We ran GGA-PBEsol on Cu4TiS4(001) surface [I-42m] (10.5 Å thick film) and found that its mean distance to the nearest neighbour is 2.277 Å, its distance between the film's outermost nuclei is 8.001 Å and its shortest distance between two atoms is 2.262 Å.

When La2YScO6 [R3] is calculated with SevenNet-l3i5+D3(BJ) (machine-learned potential), the shear modulus (Hill average) is 57.49 GPa, the Young's modulus (Hill average) is 149.1 GPa, the elastic constant C11 is 252.8 GPa, the elastic constant C12 is 125.8 GPa, the elastic constant C13 is 75.16 GPa and the elastic constant C33 is 130.6 GPa.

Measurements on NbN (phase not stated) find a work function of 3.92 eV. When the (11-20) surface of WC-type NbN [P-6m2] (4.4 Å film) is calculated with GGA-PBE, the work function is 3.8 eV.

When VW(100) surface [Cmmm] (10.8 Å thick film) is calculated with GGA-PBE, the mean distance to the nearest neighbour is 2.590 Å, the distance between the film's outermost nuclei is 9.000 Å and the shortest distance between two atoms is 2.549 Å.

We ran LDA on the point defect V_Al (q = 0) (next to 1 Al and 3 Se) in Al2SeS [R3m] (28-atom supercell, referenced to the pure elements) (remark: doubtful: it includes the strain energy of another functional's geometry) and found that its formation energy is 2.8 eV.

When MgCd3O4 [Cmc21] is calculated with AM05, the mean electron effective mass is 0.14 m_e.

We ran PBEsol+D3 on BaNCSCl(010) surface [P21/m] (7.0 Å thick film) and found that its electron affinity is 1.6 eV.

When the point defect V_Mg (q = 0) (7-fold site) in RbMg4ScAs4 [P2/m] (30-atom supercell, referenced to the pure elements) is calculated with GGA-PBEsol, the formation energy is 3.0 eV.